Calculated properties

monoclinic ordered Sc₀.₂₅Ga₀.₇₅N in Cm, no. 8 was studied in HSE06, where its Δn at 248 nm (HSE06 bands) equals 0.052 and its real part of the complex refractive index at 248 nm from HSE06 bands equals 2.74.
monoclinic ordered AgInTe₀.₅Se₁.₅ in C2, no. 5 was studied in HSE06, where its Δn at 248 nm (HSE06 bands) equals 0.380 and its real part of the complex refractive index at 248 nm from HSE06 bands equals 2.77.
Within HSE06, sphalerite ZnTe is found to have a Δn at 248 nm (HSE06 bands) of 0.000 and a real part of the complex refractive index at 248 nm from HSE06 bands of 3.78.
Within HSE06, monoclinic CdAg₂SiTeSe₃ in Cm, no. 8 is found to have a Δn at 248 nm (HSE06 bands) of 0.429 and a real part of the complex refractive index at 248 nm from HSE06 bands of 2.81.
tetragonal GaZn₂NaTe₄ in I4̄2m, no. 121 was studied in HSE06, where its Δn at 248 nm (HSE06 bands) equals 0.197 and its real part of the complex refractive index at 248 nm from HSE06 bands equals 2.83.
Within HSE06, tetragonal GaMg₂AgTe₄ in I4̄2m, no. 121 is found to have a Δn at 248 nm (HSE06 bands) of 0.018 and a real part of the complex refractive index at 248 nm from HSE06 bands of 3.10.
Within HSE06, orthorhombic ZnCu₂SiS₄ is found to have a Δn at 248 nm (HSE06 bands) of 0.194 and a real part of the complex refractive index at 248 nm from HSE06 bands of 3.24.
Within HSE06, monoclinic PuRb₂Se₃ in C2/m, no. 12 is found to have a Δn at 248 nm (HSE06 bands) of 0.275 and a real part of the complex refractive index at 248 nm from HSE06 bands of 2.17.
Within HSE06, tetragonal ordered Mg₀.₂₅Zn₀.₇₅Te in I4̄2m, no. 121 is found to have a Δn at 248 nm (HSE06 bands) of 0.023 and a real part of the complex refractive index at 248 nm from HSE06 bands of 3.65.
Within HSE06, tetragonal GdSeF in P4/nmm, no. 129 is found to have a Δn at 248 nm (HSE06 bands) of 0.092 and a real part of the complex refractive index at 248 nm from HSE06 bands of 3.17.
Within HSE06, trigonal Ni₂SrF₆ in P3̄1m, no. 162 is found to have a Δn at 248 nm (HSE06 bands) of 0.011 and a real part of the complex refractive index at 248 nm from HSE06 bands of 1.51.
Within HSE06, MgHg2CdSe4 in I-42m is found to have a Δn at 248 nm (HSE06 bands) of 0.215 and a real part of the complex refractive index at 248 nm from HSE06 bands of 2.46.